Computed values

PBEsol gives a neutral N interstitial in AlAg7 (P-1, No. 2) (24-atom cell, Ag-rich) a ΔEf of 1.88 eV. HSE12s predicts that Bi substituting for Si (6-fold site) in Pt2Si3 (P63/mmc) (16.7% Bi) has a DOS near EF (about ±0.4 eV) of 0.309 states/eV per atom. r2SCAN predicts that Ag4Pt2Cu3 (Fmm2, No. 42) has a mean bond length at the Cu site for 12-fold coordination of 2.760 Å. PET-OMat-S (machine-learned potential) gives RuFe2CrNb2 (C2/m, No. 12) a GH of 64.83 GPa, a polycrystalline Young's modulus (Hill) of 172.4 GPa, a frequency of the highest optical mode at Γ in the computed cell of 323.8 cm-1, an enthalpy of mixing ΔH_mix from the R-3m end members Nb2CrFe3 and Nb2CrRu3 of -9.131 meV atom⁻¹, a Poisson's ratio from the Hill-averaged bulk and shear moduli of 0.330 and a polycrystalline longitudinal elastic wave velocity vl of 5.336 km s⁻¹. HISS gives Ni2PtSc3 (101) (P4/mmm, No. 123) (12.0 Å film) a DOS near EF (about ±0.2 eV) of 0.419 states/eV per atom. PET-OMAD-S (machine-learned potential) gives substitutional As on the Ge site (next to 3 Ge, 5 Mo and 2 Si) in Mo3Ge4Si2 (C2/m, No. 12) (1 in 12) a ΔE_sub of 0.20 eV. HSE06 gives the (110) surface of Pd4P (I41/a) (5.4 Å film) a theoretical electronic band gap of 0.00 eV. PET-MAD-S 1.6 (machine-learned potential) gives CuTiZr2 (P4/mmm, No. 123) a GH of 31.22 GPa, a polycrystalline Young's modulus (Hill) of 84.85 GPa, a single-crystal elastic constant C11 of 137.7 GPa, a single-crystal elastic constant C12 of 77.01 GPa, a single-crystal elastic constant C13 of 92.95 GPa and a single-crystal elastic constant C33 of 105.8 GPa. rev-vdW-DF2 predicts that BiSbS4 (Cm) (remark: doubtful) has a directionally averaged hole effective mass (harmonic mean) of 0.303 m₀. r2SCAN gives NiMoB2 (010) (P21/m, No. 11) (4.5 Å film) a DOS near EF (about ±0.2 eV) of 0.637 states/eV per atom. EAM (force field) predicts that Ag4Pt5 (I4/mmm, No. 139) has a mean atomic volume of 15.3 Å³ per atom. r2SCAN predicts that substitutional Cd on the Ag site in Al6Ag (R-3m, No. 166) (1 in 4) has a DOS near EF (about ±0.4 eV) of 0.324 states/eV per atom. r2SCAN predicts that RuFeHfSr3O9 (P3m1, No. 156) has an enthalpy of formation of -2.66 eV atom⁻¹. HSE03 gives ordered PbS0.5Se0.5 (110) (P4/nmm, No. 129) (12.3 Å film) (remark: doubtful: it includes the strain energy of another functional's geometry) a γ_surf of 0.12 J m⁻². rMS-RPBEl gives Li10C19PO20 (Cm, No. 8) a theoretical largest eigenvalue gap in the neighborhood of the Fermi level of 1.101 eV and a theoretical energy separation between the highest filled and lowest empty states of 1.101 eV. r²SCAN+SOC gives GaPtS (100) (P21, No. 4) (11.0 Å film) (remark: doubtful: it includes the strain energy of another functional's geometry) a γ_surf of 0.58 J m⁻². r2SCAN gives Sn2MnMg3Br18 (P-1, No. 2) a directionally averaged hole effective mass (harmonic mean) of 0.731 m₀, a largest local magnetic moment (spin contribution) of 3.343 μ_B and an enthalpy of mixing ΔH_mix from the R-3 end members MgSnBr6 and MgMnBr6 of 3.899 meV atom⁻¹. vdW-DF2 predicts that a neutral Zn vacancy (site 2 of 2) in ordered Hg0.5Zn0.5Se0.75Te0.25 (R3m, No. 160) (32-atom cell, from the pure elements) (remark: doubtful: it includes the strain energy of another functional's geometry) has a ΔEf of 1.38 eV. TM predicts that the (100) surface of BaAgGaGe2 (I-4m2) (6.9 Å film) has a DOS near EF (about ±0.2 eV) of 0.424 states/eV per atom. PBEsol predicts that the (311) surface of RhCo3 (Pm-3m) (4.3 Å film) has a DOS near EF (about ±0.2 eV) of 1.257 states/eV per atom, a spin polarization P close to the Fermi level of -63.19 % and a largest local magnetic moment (spin contribution) of 1.955 μ_B. PET-OMat-S (machine-learned potential) gives In2Ni (Fddd, No. 70) a GH of 27.51 GPa, a polycrystalline Young's modulus (Hill) of 73.89 GPa, a Poisson's ratio from the Hill-averaged bulk and shear moduli of 0.343, a polycrystalline longitudinal elastic wave velocity vl of 3.684 km s⁻¹, a S-wave velocity of the polycrystalline material of 1.801 km s⁻¹ and a θD^el of 226.4 K. PBEsol predicts that Y8O3N3 (C222, No. 21) (remark: doubtful: it relaxed to a cell whose proportions differ from the given one's by over 8%) has a mean atomic volume of 16.1 Å³ per atom. SCAN+rVV10 predicts that Li2HgBr4 (I-4) has a mean atomic volume of 27.8 Å³ per atom. HSE06 predicts that zinc diarsenide (001) (P43212, No. 96) (9.7 Å film) has a mean nearest-neighbor separation of 2.419 Å, a distance between the top and bottom atomic planes of the slab of 7.959 Å and a minimum nearest-neighbour distance of 2.399 Å. r2SCAN gives substitutional Sb on the Te site (site 4 of 5) in ordered HfPtSe1.5Te2.5 (Cm, No. 8) (10% Sb) a DOS near EF (about ±0.4 eV) of 0.197 states/eV per atom. HISS predicts that VHfS2Se2 (C2/m, No. 12) has a magnetization M of 0.19 Bohr magnetons per atom. vdW-DF-cx gives the (100) surface of YIr3 (C2/m) (12.9 Å film) an E_vac − EF of 3.95 eV. As measured, undoped CuGaTe2 (chalcopyrite, I-42d) has a band gap of 1.18 eV. PBEsol predicts that a neutral Cu vacancy in chalcopyrite copper gallium telluride (32-atom cell) has a theoretical largest eigenvalue gap in the neighborhood of the Fermi level of 0.529 eV and a theoretical energy separation between the highest filled and lowest empty states of 0.000 eV. BEEF-vdW predicts that substitutional Re on the Zn site (site 2 of 4) in 8H-zinc(II) sulfide (1 in 24) (remark: doubtful: it includes the strain energy of another functional's geometry) has a ΔE_sub of 4.81 eV. optB88-vdW gives ordered HfS0.25Se1.5Te0.25 (P3m1, No. 156) a DOS near EF (about ±0.4 eV) of 0.202 states/eV per atom. HSE06+D3(BJ) predicts that Ge substituting for P in MgP2H10O10 (P-1) (1 in 4) has a theoretical largest eigenvalue gap in the neighborhood of the Fermi level of 4.514 eV, a theoretical energy separation between the highest filled and lowest empty states of 1.802 eV, a total magnetic moment per cell of 1 μ_B and a largest local magnetic moment (spin contribution) of 0.104 μ_B. HSE06 gives IrIn2 (I4/mcm) (remark: doubtful: it includes the strain energy of another functional's geometry) an enthalpy of formation of -0.27 eV atom⁻¹.